* AlClF on Al-terminated γ-TiAl(110): optB88-vdW//rev-vdW-DF2 (remark: the same calculation in rev-vdW-DF2 missed its lab check) formation energy (reference phases: Al(s), HCl(g), HF(g), H2(g)) -4.00 eV
* reduced-density amorphous InGaZnO4 (ρ = 4.75 g cm⁻³), O atom (bonded to 2 Ga and 1 Zn; 2.93 Å from the defect) at an O vacancy holding one H (charge +1; as H on metal; the missing O was bonded to 2 In and 1 Ga; nearest metals Ga at 1.8 Å, In at 2.3 Å, In at 2.7 Å, Zn at 3.2 Å and In at 3.5 Å): r²SCAN (remark: such values missed their lab check; a learned potential made the glass; the sign means little, as η is near 1) oxygen-17 quadrupolar coupling C_Q 5.49 MHz, quadrupolar asymmetry parameter ηQ 0.95
* isolated neutral Be–Co atom pair, spin-polarized (unrestricted), lowest state found: scalar-relativistic r2SCAN net number of unpaired spins at a separation of 0.1 Å 1, net number of unpaired spins at a separation of 0.125 Å 1, net number of unpaired spins at a separation of 0.15 Å 1, net number of unpaired spins at a separation of 0.2 Å 1, net number of unpaired spins at a separation of 0.25 Å 1, net number of unpaired spins at a separation of 0.3 Å 1
* gaseous IrOCl3, name: trichlorooxoiridium: PBE0-D3(BJ)//ωB97X-D3(BJ) (remark: not checked against measurements; a ground state's spin is unsure) adiabatic electron affinity 3.67 eV
* the gas-phase reaction GaMe2(SH) → GaMe2 + SH: ωB97M-V//PBE0-D3(BJ) (remark: not checked against measurements) bond dissociation enthalpy (BDE) at 298 K 372.4 kJ/mol, reaction Gibbs free energy at 298 K and 1 bar 329 kJ/mol, reaction Gibbs free energy at 500 K and 1 bar 300 kJ/mol, reaction Gibbs free energy at 700 K and 1 bar 271 kJ/mol
* amorphous In-Ga-Zn-O (In:Ga:Zn = 1:3:6), Zn atom (neighbours O at 2.03, 2.04, 2.04 and 2.27 Å; nearest metal Zn at 2.89 Å; 2.03 Å from the defect) at an O vacancy (charge +1; the missing O was bonded to 1 Ga and 3 Zn; nearest metals Zn at 1.7 Å, Zn at 2.0 Å, Zn at 2.6 Å, Ga at 2.7 Å and Ga at 3.4 Å): LAK on r2SCAN geometries (remark: not checked against measurements; a learned potential made the glass; the isotropic part lacks core polarization; this form is never the stable one in HSE06) isotropic ⁶⁷Zn hyperfine coupling constant 110 MHz, ⁶⁷Zn HFC tensor principal value of least magnitude 103 MHz, ⁶⁷Zn hyperfine coupling Ayy (intermediate-magnitude principal value) 106 MHz, largest-magnitude principal value of the ⁶⁷Zn hyperfine tensor 120 MHz
* Ru(0001) surface with a 1/4 ML p(2×2) oxygen adlayer in hcp hollow sites, Si atom (in C3H9Si; bonded to 3 C, and to O of the surface) of reacted SiHMe3 (split into C3H9Si (on O) and H (on Ru)), surface concentration Γ = 0.99 nm⁻²: PBEsol ΔSCF on r2SCAN+rVV10 geometries (remark: not checked against measurements; other products may be lower) core-level Si 2p3/2 binding-energy shift (relative to Si bonded to H and 3 C in gaseous SiHMe3, after adding the adsorbate-free surface's work function) 0.06 eV
* monoclinic ZrO2, Sn_Zr center, charge +1, spin 1/2, about C1 symmetry, nucleus: Zr with 7 O at 2.05 to 2.27 Å, 2.27 Å from the atom with the most spin: DD-PBE0 on HSE06 geometries (remark: the isotropic part lacks core polarization) b(⁹¹Zr) (axial hf coupling, A∥ = a + 2b) 0.52 MHz
* bare Co(0001), Cl atom (bonded to 3 Co of the surface) of reacted MoO2Cl2 (split into ClMoO2 (on Co) and Cl (on Co)), coverage 1.19 per nm²: r2SCAN on r2SCAN+rVV10 geometries (remark: other products may be lower) initial-state Bader charge of Cl (no core hole) -0.53 e, Bader charge on Cl in the core-hole state, including the charge of the hole -0.03 e, adsorbate's uptake of Bader electrons in response to core ionisation (overstates the charge transfer) 0.60
* Pt1 Si1 (Pnma, no. 62), anti-site disordering, LRO parameter 0.76, ordered = 1, random = 0: LDA on PBEsol geometries (remark: the perfect host distorts too; the lattice partly rebuilt itself on relaxing; a cell changed shape, which a film might not allow) DOS at EF 0.27 states/(eV atom), ΔE per atom with respect to the ideal crystal 0.167 eV per atom
* Pd (Fm-3m, no. 225), tensile loading in the [110] direction, uniaxial stress state: r²SCAN (remark: a lower, probably false magnetic state was set aside; run without spin, though a magnetic state lies lower at the highest stress) E_strain at tensile strain ε = 1% 0.5 meV/atom, E_strain at tensile strain ε = 2.5% 2.7 meV/atom, E_strain at tensile strain ε = 3.8% 5.4 meV/atom, E_strain at tensile strain ε = 4.4% 6.9 meV/atom, E_strain at tensile strain ε = 5% 8.4 meV/atom, E_strain at tensile strain ε = 7.5% 15.1 meV/atom
* gas-phase dissociative ionization e⁻ + InH(NEt2) → In(NEt2)⁺ + H + 2 e⁻: B2GP-PLYP-D3(BJ)//ωB97X-D3(BJ) (remark: not checked against measurements) Eth (thermochemical, 0 K) 7.64 eV
* bare RuAl (110) substrate, O atom (bonded to H and C, and to Ru of the surface) of intact adsorbed EtCOOH, surface concentration Γ = 1.00 nm⁻²: RPBE ΔSCF on r2SCAN+rVV10 geometries (remark: not checked against measurements) core-level O 1s binding-energy shift (relative to O bonded to H and C in gaseous EtCOOH, after adding the adsorbate-free surface's work function) -2.13 eV
* CoSi2(111) (bare, Si-Co-Si termination), O atom (in C2H3O; bonded to C, and to Si of the surface) of reacted acetic acid (split into C2H3O (on Co and Si) and OH (on Si)), surface concentration Γ = 0.91 nm⁻²: r2SCAN ΔSCF on r2SCAN+rVV10 geometries (remark: its lab check passed, but had no case like this; other products may be lower) O 1s binding energy (referenced to the Fermi level, calibrated to one measured line) 531.72 eV
* single copper adatom on W(110) whose surface layer is a quarter Co: GGA-PBEsol (remark: not checked against measurements; the added element's arrangement is assumed) adatom migration barrier for hopping in the most favorable direction 0.562 eV
* non-crystalline SiO2 with 4.1 surface OH groups per square nanometer, HfCl4 adsorbed on a full inhibitor layer of benzotriazole (bound by benzotriazole + OH* → C6H4N3* + H2O; 2.1 per nm²), less one molecule per cell,, 1.45 nm² supercell: optB88-vdW//r2SCAN+rVV10 (remark: not checked against measurements; one patch of a glass that a learned potential made; the reference layer relaxed to a lower form; the slab has a lower form) adsorption energy of the intact molecule, negative when bound -1.38 eV
* disordered RuO2 layer on Ru(0001), with 3.8 OH per nm² (a model of ruthenium's native oxide), H2 adsorbed, 1.57 nm² supercell: r2SCAN+rVV10 (remark: one patch of a glass that a learned potential made) nearest-neighbour distance from the molecule's H to surface Ru 1.98 angstrom, max. intramolecular H-H elongation (adsorbed vs. gas phase) 6 %, Q_Bader(adsorbate) 0.08 e
* gas-phase ion-pair formation e⁻ + MoCp(CO)2 → Mo(CO)2⁺ + Cp⁻ + e⁻: PBE0-D3(BJ)//ωB97X-D3(BJ) (remark: not checked against measurements) Eth (thermochemical, 0 K) 9.66 eV
* ZrO2:In,Ta (3.12 and 3.12 cat%, respectively) in the monoclinic P21/c phase, cell and ions relaxed to zero stress, single Zr30InTaO64 SQS cell: r²SCAN (remark: not checked against measurements) one third of the trace of the optical dielectric tensor 4.86
* AlH2(N(CH3)2)/IrAl(110) (Al/Ir termination): RPBE//rev-vdW-DF2 (remark: the same calculation in rev-vdW-DF2 missed its lab check on binding energies; a bond is so stretched that an adsorbate may be little more than its pieces) ΔG_ads (harmonic approximation, 200 °C, 10 Pa) -1.77 eV, ΔG_ads (harmonic approximation, 300 °C, 10 Pa) -1.51 eV, ΔG_ads (harmonic approximation, 400 °C, 10 Pa) -1.27 eV
* the gas-phase reaction HfCl4(PH3) → HfCl4 + PH3: a collision-limit estimate on CCSD(T)//PBE0-D3(BJ) (remark: not checked against measurements; at the collision or kT/h limit) upper-limit estimate of log10(k∞ / s⁻¹) at T = 300 °C 13.1
* CH3CH adsorbate on Pt(111): rev-vdW-DF2 (remark: this method missed its lab check) formation energy relative to CH4(g) and H2(g) 1.14 eV
* amorphous In-Ga-Zn-O (In:Ga:Zn = 1:3:2), In atom (bonded to 6 O; 2.79 Å from the defect) at interstitial H (charge +1; as a hydroxyl; nearest metals Zn at 2.4 Å, In at 2.5 Å, In at 2.8 Å, Ga at 2.9 Å and Zn at 2.9 Å): LAK on r2SCAN geometries (remark: such values missed their lab check, which had only other elements; a learned potential made the glass) ¹¹⁵In nuclear quadrupole coupling constant (C_Q) -87 MHz
* bulk HfF4 (C2/c), etch reaction HfF4(s) + HNMe2(g) → HfF3(NMe2)(g) + HF(g): r2SCAN+rVV10 overall ΔE per removed atom 3.83 eV